Calculated properties

We ran LAK on r2SCAN geometries on a Ga atom (bonded to 4 O at 1.80 to 1.85 Å) in indium gallium oxide (amorphous, 1 In per 1 Ga) (defect-free, quenched sample 6) (remark: such values missed their lab check; a learned potential made the glass; the sign means little, as η is near 1) and found that its ⁷¹Ga quadrupolar coupling constant C_Q is 10.2 MHz.

We ran ωB97X-D3(BJ) on the encounter complex in the gas-phase protolytic reaction of Mo(NH2)2Cl2 with NH3 yielding Mo(NH2)3Cl and HCl (triplet) and found that its relative entropy at 298 K and 1 bar (vs. separated reactants) is -156.8 J/(mol K), its net charge of the first reactant fragment from Hirshfeld population analysis is -0.29 e and its spin density summed over the first reactant's atoms is 1.98.

When a substitutional Fe impurity at the Ti site in rutile (O2Ti) is calculated with DD-RSH-CAM (remark: this charge state isn't settled), the d_min(Fe–O), q = +4 is 1.81 Å and the off-centre displacement of the Fe atom at charge +4 is 0.46 Å.

When Ru substituting for Si at the coincidence interface of Si-terminated CoSi2(111) with N-terminated WC-type TaN(0001) (substituting on the most compressed Si site, one solute atom per 0.86 nm², matched at 7:12 surface cells, rotated by 10.9°, TaN strained by -2.2% and -2.2%) is calculated with DFT (r2SCAN) (remark: not checked against measurements; an idealized interface, with no sites tried inside the TaN; a lower structure may exist; the clean interface may be only metastable), the solute binding energy relative to a substitutional site in bulk CoSi2, negative if bound is 0.42 eV.

We ran r2SCAN+rVV10 on a Sb atom (in C3H9ClSbSiTe; bonded to Cl and Te, and to O of the surface) of the adsorbed product of the step O-SbCl2* + Te(SiMe3)2 → O-SbCl(Te(SiMe3))* + SiMe3Cl (earlier: SbCl3 binds at O-H and loses Cl as HCl) on α-cristobalite SiO2(101) surface with 4.9 single silanol groups per nm² (coverage 0.61 per nm²) (remark: the product may have lower forms) and found that its interatomic distance between bonded Sb and Cl atoms is 2.39 Å, its interatomic distance between bonded Sb and Te atoms is 2.80 Å, its interatomic distance of the Sb-O bond (adsorbate to substrate) is 1.95 Å and its height above the topmost non-hydrogen atom of the adsorbate-free surface is 1.3 Å.

When an isolated Co adatom on the single-layer Ta0.75Co0.25/Ta(110) surface alloy is calculated with transition-state theory on r2SCAN+rVV10 with PBEsol's prefactor (remark: not checked against measurements; it's partly embedded in the top layer; functionals disagree on its spin; the slab's magnetism may be an artefact; the added element's arrangement is assumed), the surface-diffusion hop rate per path, lowest-barrier direction, 25 °C is 0.00019 s⁻¹, the surface-diffusion hop rate per path, lowest-barrier direction, 100 °C is 0.38 s⁻¹, the surface-diffusion hop rate per path, lowest-barrier direction, 250 °C is 2300 s⁻¹ and the surface-diffusion hop rate per path, lowest-barrier direction, 400 °C is 280000 s⁻¹.

We ran r2SCAN+rVV10 on the reaction GeH4(g) + H* → GeH3* + H2(g) (exchange with a surface group; the molecule's H atom bonds to the surface group's H atom, and the rest of the molecule stays on the surface) at a surface N adatom on H-covered 2×2 AlN(0001) with adsorbed N adatoms (1.00 nm² cell) and found that its d(H–H) at the TS (bond formed) is 0.84 Å, its TS bond length of the Ge–H bond that is cleaved is 2.24 Å, its TS bond length of the N–H bond that is cleaved is 1.69 Å and its lower bound on the imaginary vibrational wavenumber of the transition state is 523 cm-1.

We ran r2SCAN ΔSCF on r2SCAN+rVV10 geometries on a C atom (bonded to 2 H, C and Al; C-C 1.54 Å, C-Al 1.97 Å; one of 2 alike) of intact adsorbed AlEt3 on Si3N4(0001) (β phase, OH: 6.0 nm⁻², NH: 6.0 nm⁻²) (coverage 0.67 per nm²) (remark: its lab check passed, but had no case like this; the surface is metastable, as it has a lower form) and found that its C 1s binding energy (referenced to the vacuum level of the adsorbate-free surface, calibrated to one measured line) is 288.18 eV.

When an O atom (bonded to 2 In and 2 Zn; 3.69 Å from the defect) at an O vacancy holding one H (charge -1; as H on metal; the missing O was bonded to 1 In and 3 Zn; nearest metals In at 1.7 Å, Zn at 1.9 Å, Zn at 2.0 Å, Zn at 2.2 Å and Zn at 3.1 Å) in indium zinc oxide (amorphous, 1 In per 3 Zn) is calculated with DFT (r2SCAN) (remark: such values missed their lab check; a learned potential made the glass; it may ionize in a larger cell; metals trap two of the electrons, and in HSE06 such forms are almost never as stable as charge +1), the C_Q (e²qQ/h) of ¹⁷O is 2.86 MHz and the quadrupolar asymmetry parameter ηQ is 0.88.

When the gas-phase reaction Ti(CH3)Cl3 + CH3OH → Ti(CH3O)(CH3)Cl2 + HCl is calculated with ωB97X-D3(BJ), the singlet TS entropy relative to isolated reactants (T = 298 K, p = 1 bar) is -153.4 J/(mol K) and the ZPE correction to the singlet barrier height measured from the isolated reactants is -9.4 kJ/mol.

We ran LAK with a full core hole on r2SCAN geometries on an O atom (neighbours Zn at 1.92 Å (which has 4 O), Zn at 2.01 Å (3 O), Zn at 2.07 Å (4 O), Zn at 2.13 Å (4 O); 2.49 Å from the defect) at an O vacancy (charge 0; the missing O was bonded to 1 In and 3 Zn; nearest metals In at 1.6 Å, Zn at 1.8 Å, Zn at 2.3 Å, Zn at 2.4 Å and Ga at 3.6 Å) in amorphous In-Ga-Zn-O (In:Ga:Zn = 1:1:2) (1 eV broadening, energy scale calibrated to ZnO's measured peak) (remark: not checked against measurements; a learned potential made the glass) and found that its absolute height of the 1st of 2 peaks in the oxygen K-edge absorption spectrum is 1.34 Mb and its peak absorption cross section at the oxygen K edge (2nd peak out of 2) is 0.51 Mb.

When gaseous c-C5F8 (name: octafluorocyclopentene) is calculated with binary-encounter-Bethe (BEB) theory on G0W0 levels//ωB97X-D3(BJ) (remark: this method missed its lab check), the peak value of the total electron ionisation cross-section Q_ion is 16.3 Å².

When the encounter complex in the gas-phase protolytic reaction of RuOF4 with HCOOH yielding RuO(HCOO)F3 and HF (singlet) is calculated with ωB97X-D3(BJ), the distance between the Ru and F atoms whose bond is broken in the reaction is 1.95 Å, the bond order (Mayer) of the Ru–F bond broken on going from reactants to products is 0.63, the distance between the H and O atoms whose bond is broken in the reaction is 1.02 Å, the bond order (Mayer) of the H–O bond broken on going from reactants to products is 0.83, the Ru-O bond distance (bond that forms during the reaction) is 2.13 Å and the MBO of the Ru–O bond that forms in the reaction is 0.47.

When an O-decorated As vacancy near the Al2O3 interface on the Ga-terminated GaAs(001) surface (1.7 Å into the GaAs from interface 1, the upper cation-terminated (001) face of GaAs against Al2O3) is calculated with DFT (r2SCAN) (remark: one site in one model; shallow levels aren't counted), the charge state with minimum formation energy at the GaAs VBM is 1 e and the stable charge state at the CBM of GaAs is -1 e.

When a pair made of a substitutional Hf impurity at the Al site and a missing O atom in alpha-Al2O3 (space group R-3c) (charge -2, spin 1/2, about C1 symmetry, nucleus: Al with 6 O at 1.79 to 2.00 Å, 3.0 Å from the atom with the most spin) is calculated with hybrid DFT (HSE06) (remark: the isotropic part lacks core polarization), the isotropic ²⁷Al HFCC is 25.7 MHz and the ²⁷Al anisotropic hyperfine constant b (A∥ = a + 2b) is 0.89 MHz.

We ran TASK on r2SCAN geometries on As-site-doped InAs (F-43m) with 2.8×10²⁰ P atoms per cm³ (1.56% of that sublattice) (periodic array of neutral dopants, at the undoped r2SCAN+rVV10 lattice, no spin-orbit coupling) (remark: not checked against measurements) and found that its calculated Eg (undoped host) is 0.655 eV and its calculated HOMO–LUMO gap of the doped supercell over the sampled k-points is 0.661 eV.

We ran r2SCAN on r2SCAN+rVV10 geometries on a C atom (in C4H10GaO3; bonded to 3 H and C) of the adsorbed product of the step O-GaEt2* + O3 → O-GaEt(CH2CH2-OOOH)* (earlier: GaEt3 binds at O-H and loses Et as C2H6) on hydroxyl-covered β-Ga2O3(010) slab with 5.8 terminal and 5.8 bridging OH per nm² of surface (coverage 0.73 per nm²) (remark: the product may have lower forms) and found that its initial-state Bader charge of C (no core hole) is 0.03 e, its Bader charge of C with the core hole (hole charge included) is -1.08 e and its adsorbate Bader electron gain in the core-hole state (overstates charge transfer) is 0.12.

When one impact of a neutral 15 eV Ar atom on initially clean buckled-dimer Si(100)-p(2×2) with 13.5 F atoms added per nm² (incident along the normal, aimed at a point 0.1 Å from the highest atom, which is F, on a line that passes 0.10 Å from F 1.0 Å above the top and 1.01 Å from Si 0.2 Å below the top, slab at 0 K) is calculated with r2SCAN molecular dynamics (remark: not checked against measurements; one trajectory, not a mean), the exit angle of the scattered Ar from the surface normal is 5 degrees and the angle between the incoming and outgoing velocity vectors of the reflected argon is 175 degrees.

When the reaction CH3C(C)CH2* → CH3C(C)CH* + H* on Si-terminated Mo5Si3(110) is calculated with rev-vdW-DF2 (remark: this method missed its lab check), the intrinsic activation energy of the surface step, from the adsorbed reactant is 1.33 eV.

When an O atom (neighbours Ga at 2.03 Å (which has 5 O), Zn at 2.03 Å (4 O), Zn at 2.07 Å (4 O), Zn at 2.12 Å (4 O)) in gallium zinc oxide (amorphous, 1 Ga per 5 Zn) (defect-free, quenched sample 6, 1 eV broadening, energy scale calibrated to ZnO's measured peak) is calculated with r2SCAN with a full core hole (remark: not checked against measurements; a learned potential made the glass), the σ_peak of the O K-edge absorption (single peak) is 1.28 Mb.

We ran ωB97M-V//ωB97X-D3(BJ) on dissociative electron ionisation of isolated Cr(C6H6)(CO)2 (products: Cr(C6H6)(CO), CO⁺, 2 e⁻) (remark: not checked against measurements; a ground state's spin is unsure) and found that its reaction threshold energy from thermochemistry at 0 K is 15.51 eV.

We ran harmonic transition-state theory on optB88-vdW//rev-vdW-DF2 on the reaction Ta(CH3)2(NH3)Cl2* → Ta(CH3)(NH3)Cl2* + CH3* on N-terminated ε-TaN(10-11) (remark: the same calculation in rev-vdW-DF2 missed its lab check on barriers) and found that its log10(k_rev/s⁻¹) at 300 °C, per site at unit coverages is 0.5.

We ran HISS on Si on Hf's site next to Si on Hf's site in monoclinic HfO2 (space group P21/c) (net spin 0 μB at charge -2 and 1 μB at charge -3, in a metastable form at charge -2) (remark: a lower electronic state was found; one charge is never the lowest (negative U); the pair isn't bound at some charges; from an extrapolated curve; such values missed their lab check) and found that its lattice relaxation energy in charge state -3, starting from the relaxed structure of charge state -2 is 3.37 eV.

We ran HSE06 on r2SCAN geometries on an O atom (bonded to 2 In and 2 Zn; 3.29 Å from the defect) at an O vacancy (charge +2; the missing O was bonded to 2 In and 2 Zn; nearest metals Zn at 1.8 Å, In at 2.6 Å, Zn at 2.6 Å, In at 2.7 Å and In at 3.4 Å) in amorphous In-Ga-Zn-O (In:Ga:Zn = 2:1:3) (remark: such values missed their lab check; a learned potential made the glass; includes a lasting rearrangement of the glass) and found that its C_Q (e²qQ/h) of ¹⁷O is -2.33 MHz.

We ran r2SCAN with HSE06 band edges on a substitutional N impurity at the O site in rhombohedral AlLaO3 (space group R-3c) (remark: a further charge may be stable; this method missed its lab check) and found that its upper limit of the stable charge-state range is 3 e and its lower limit of the stable charge states is -1 e.

We ran r2SCAN+rVV10//rev-vdW-DF2 on the dissociation of adsorbed CH3CH2I into adsorbed C2H5 and I on Br-precovered Mo(110) (5.3 Br atoms per nm²) (1.12 nm² cell) (remark: not checked against measurements; the layer rearranges into a higher form than its reference, and a lower one may exist) and found that its reaction energy at infinite separation of the adsorbed species is -1.40 eV.

We ran rev-vdW-DF2 on the reaction Si3H8* → SiH3SiH2SiH2* + H* on Si-terminated PtSi(011) (axes b < a < c) precovered with 3.8 CH2CHCH2 per nm² (1.58 nm² cell) (remark: not checked against measurements) and found that its reaction energy at infinite separation of the adsorbed species is -0.50 eV.

When a C atom (in C2H3O; bonded to 3 H and C) of reacted acetic acid (split into C2H3O (on Ti) and OH (on Ti)) on clean Ti(0001) (coverage 0.84 per nm²) is calculated with r2SCAN on r2SCAN+rVV10 geometries (remark: other products may be lower), the initial-state Bader charge of C (no core hole) is -0.05 e, the Bader charge of C with the core hole (hole charge included) is -1.09 e and the adsorbate Bader electron gain in the core-hole state (overstates charge transfer) is 0.56.

We ran HSE06 on r2SCAN geometries on an extra Ni atom in organosilicate glass (SiCOH) with one methyl group to three Si (Fermi level at mid-gap) (remark: not checked against measurements; the glass is a bond-switching model; a higher charge may be more stable) and found that its q of the most stable charge state is 1 e.

We ran r2SCAN on r2SCAN+rVV10 geometries on the reaction Si-O + HF → Si-F + H-O of one molecule with one Si-O bond in amorphous phase of CaMgSi2O6 (at one 1.67 Å bond picked as typical, with the attacked Si bonded to 4 O, and the leaving O to 2 Si and 1 Ca at angles of 88° and 111° to the bond) (remark: not checked against measurements; a learned potential made the glass; other bonds change too; the search is unsure in glasses with a metal) and found that its relative energy ΔE of the reactant complex (free gas + empty glass = 0) is -0.62 eV.

We ran rev-vdW-DF2 on the reaction Rh(MeCp)(chd)* → Rh(MeCp)* + chd* on Rh(111) precovered with 7.6 O per nm² (1.57 nm² cell, chd: 1,3-cyclohexadiene) (remark: the layer has a lower arrangement that the search missed; the search may have missed a lower arrangement of the layer; DFT didn't follow the whole path) and found that its breaking Rh-C bond distance at the TS is 2.10 Å, its TS imaginary mode frequency with a frozen slab (absolute value) is 42 cm-1, its net Bader charge on the adsorbate in the activated complex is 1.14 e and its zero-point energy correction to the forward activation energy is 0.00 eV.

We ran r2SCAN with semicore states on an O atom (bonded to 1 In, 1 Ga and 1 Zn at 1.88 to 2.16 Å) in amorphous In-Ga-Zn-O (In:Ga:Zn = 1:1:4) (defect-free, quenched sample 6) (remark: such values missed their lab check; a learned potential made the glass) and found that its C_Q (e²qQ/h) of ¹⁷O is 2.84 MHz.